DFT results

Calculations on Al3InPSb3 in No. 160 (ε_[11-20] = -3%, uniaxial) with optPBE-vdW yield a strain energy E_s of 6.635 meV atom⁻¹ and a uniaxial normal stress (compression negative) of -2.432 GPa.
Calculations on Cu3Ba2O5 in No. 65 with MACE-MPA-0 (machine-learned potential) yield a frequency of the lowest Γ-point optical mode (negative values denote imaginary frequencies) of 55.20 1/cm.
Calculations on Ga2CuPt2 in No. 164 with PET-OMat-S (machine-learned potential) yield a volume of 16.3 Å³/atom.
With PBEsol+SOC, we obtain for CrCe3N in No. 221 a magnetization M of 0.42 μB per atom.
With r2SCAN, we obtain for IGZO (InGaZnO4) in No. 160 an a of 3.311 Å, a cell parameter along the c axis of 25.76 Å, a theoretical density of 6.395 g/cm³, a ⟨d_NN⟩ of 1.981 Å, a shortest center-to-vertex distance in the O coordination polyhedron of 1.911 Å and a maximum distance from O to its first-shell neighbors of 2.192 Å. In the lab, InGaZnO4 (R-3m) shows a density of 6.1 g/cm³ (single crystal, epitaxial film, X-ray reflectivity).
With HSEsol, we obtain for FeGe2 in I4/mcm (+2.4% biaxial strain in the (110) plane, other dimensions held) a magnetization M of 0.72 μB per atom.
With r2SCAN, we obtain for In3AlAsSb3 in Amm2 an a of 4.487 Å, a unit cell dimension b of 8.979 Å, a cell parameter along the c axis of 12.70 Å, a theoretical density of 5.268 g/cm³ and a ⟨d_NN⟩ of 2.666 Å.
With AM05, we obtain for CuCsClBr in No. 63 a hole effective mass (harmonic mean over directions) of 3.318 mₑ.